{"formula": "α-cristobalite SiO2(101) with 4.9 single silanols per nm²", "case": "band of the Si-O stretch of OH bonded to Si (2 modes per cell) at the reacting site before the step O-Ru(EtCp)* + N2H4 → O-Ru(NHNH2)* + EtCpH (earlier: Ru(EtCp)(dmpd) binds at O-H and loses dmpd as Hdmpd; dmpd = 2,4-dimethylpentadienyl), 1.6 nm² cell", "xc": "PBEsol", "remark": "not checked against measurements; another conformer than in r2SCAN+rVV10", "IIR per cell (E ⊥ surface) [km/mol]": 89}